rutile ZnF2 (space group P42/mnm), +3% biaxial strain in the (001) plane
functional: DFT (PBEsol)
energy relative to the unstrained cell: 7.326 meV/atom
mean in-plane stress, positive in tension: 3.679 GPa